Calculated properties

According to PW6B95-D3(BJ)//ωB97X-D3(BJ), the gas-phase Ti(CH$_3$)Cl$_3$ + OH abstraction product complex before separation into Ti(CH$_2$)Cl$_3$ and H$_2$O (doublet) (remark: not checked against measurements) has an enthalpy relative to the separated reactants at 298 K of -111.4 kJ/mol. According to HSE06 (relaxed in HSE06), an O vacancy holding one H in amorphous In-La oxide (In:La = 5:1) (Fermi level at the conduction band minimum, against ½O2 and ½H2) (remark: a learned potential made the glass; not checked against measurements) has a site-to-site variation (standard deviation) of ΔH$_f$ for the defect with charge +1 of 0.28 eV. According to harmonic transition-state theory on optB88-vdW//rev-vdW-DF2, the reaction MoCp(CO)2(NO)* + O* → Mo(cyclo[CCHCHCHCH])(CO)2(NO)* + OH* on Mo(321) precovered with 10.8 O per nm² (1.67 nm² cell) (remark: the same calculation in rev-vdW-DF2 missed its lab check on clean surfaces' barriers; may be too fast, as any rise to the separated fragments isn't counted) has a log10 of the site-normalized forward rate constant in s⁻¹ at unit coverages, 200 °C of -15.7, a log10 of the site-normalized forward rate constant in s⁻¹ at unit coverages, 300 °C of -10.7 and a log10 of the site-normalized forward rate constant in s⁻¹ at unit coverages, 400 °C of -7.2. According to HSE06 on r2SCAN geometries, an O atom (bonded to 1 In, 2 Ga and 1 Zn; to 1 In, 1 Ga and 1 Zn without the defect; 3.30 Å from the defect) at interstitial H (charge +1; as a hydroxyl; nearest metals Ga at 2.6 Å, Ga at 2.6 Å, In at 2.7 Å, Zn at 2.8 Å and Ga at 2.8 Å) in amorphous mixed oxide of indium, gallium and zinc in the atomic proportions 2:3:1 (remark: such values missed their lab check; a learned potential made the glass; includes a lasting rearrangement of the glass) has a ¹⁷O QCC (C_Q) of -2.67 MHz. According to r²SCAN, a Zn atom (bonded to 4 O; 3.94 Å from the defect) at an O vacancy with one H 2.3 Å away (charge -1; as H on metal; the missing O was bonded to 2 In and 2 Zn; the metals nearest to the vacant site are Zn at 1.6 Å, In at 1.8 Å, Zn at 1.9 Å, In at 2.3 Å and Ga at 3.4 Å) in a-InGaZnO$_4$ model prepared by cooling at 270 K/ps (remark: not checked against measurements; a learned potential made the glass; it may ionize in a larger cell; metals trap two of the electrons, and in HSE06 such forms are almost never as stable as charge +1; without the cell's charged background, about 0.2 eV higher per unit of positive charge; with the core hole its sign may differ) has an initial-state ΔBE(Zn 1s) vs. the Zn mean in the defect-free film of -0.35 eV and an initial-state Zn 1s core-level binding energy shift relative to the same atom in the defect-free structure of -0.07 eV. At the r²SCAN level, heavily phosphorus-doped ZnTe (F-43m, 1.1×10²¹ dopant atoms/cm³ on 6.25% of the tellurium sites) (periodic array of neutral dopants, at the undoped r2SCAN+rVV10 lattice, no spin-orbit coupling) (remark: not checked against measurements) shows an E$_{VBM}$ − E$_F$ (pristine host, rigid bands, equal hole concentration) of 0.252 eV and a Fermi-level density of states N(E$_F$) for the same number of holes in rigid host bands of 7e+21 per eV per cm³. At the r2SCAN+rVV10 level, the ligand transfer F* + Hhfac → hfac* + HF, which hands hfac to a top Zr atom (originally bonded to 6 F) on non-crystalline ZrF$_4$ (1.39 nm² cell) (remark: one site of one small amorphous model; other bonds change too) shows a product-state length of the new O-Zr bond of 2.13 Å. According to r²SCAN, Sn on Hf's site next to interstitial H in monoclinic HfO2 [P21/c] (net spin 1 μB at charge 0 and 0 μB at charge -1, in a metastable form at charge 0) (remark: one charge is never the lowest (negative U); it has rearranged away from the named sites; the host also self-traps holes; from an extrapolated curve; such barriers missed their lab check, and real ones can be far lower) has a classical hole-capture energy barrier from the crossing of the configuration-coordinate curves, initial charge -1 of 0.07 eV. At the ωB97X-D3(BJ) level, the transition state of the gas-phase abstraction Ti(N(CH3)2)2Cl2 + O → Ti(CH3NCH2)(N(CH3)2)Cl2 + OH (triplet path) shows an imaginary-mode wavenumber (magnitude) of 1928 cm-1, a Ti–O bond length (additional bond between the reactants) of 1.69 Å, a Mayer bond order for the additional inter-reactant Ti-O bond of 1.68, a sum of Hirshfeld charges on the atoms of the first reactant of 0.35 e and a N$_α$ − N$_β$ on the first reactant fragment of 1.99. At the r2SCAN with HSE06 band edges level, Ba$_{\mathrm{Al}}$ in Al$_8$SbAs$_7$ [F-43m] (an ordered alloy, on the 16e site with 4 As neighbours at a mean 2.48 Å) (remark: this method missed its lab check on levels) shows a zero-phonon line (ZPL) for electron capture at q = 0 of 0.84 eV, a Franck–Condon shift for electron capture at charge 0 of 0.24 eV, an average phonon energy for electron capture in charge state 0 of 27 meV, a classical electron capture barrier ΔE$_b$ (initial charge 0) of 0.37 eV and a PL band width W(300 K) for electron capture by the 0 state of 0.27 eV. At the rev-vdW-DF2 level, the reaction TiBr* + H* → Ti* + HBr* on Si/Ti-terminated C54-TiSi2(131) (axes a < b < c) (remark: this method missed its lab check; no saddle, and the path may rise further; the top lies below the separated reactants or products) shows an E$_a$ along the proposed path (from separately adsorbed reactants) of 2.04 eV. At the GGA-PBEsol level, polar orthorhombic (Pca21) ZrO2 with Sr on 6.25% of the cation sites and Ta on 12.5% of the cation sites (stress-free, one quasi-random Zr26Ta4Sr2O64 cell, uniform polarization reversal through the tetragonal structure) (remark: not checked against measurements; the tetragonal structure is distorted) shows an end-point energy difference of the switching path (final minus initial) at fixed dopant arrangement of -11.9 meV per formula unit and a spontaneous polarisation along c, taken as half the switched charge of 50.6 μC cm⁻².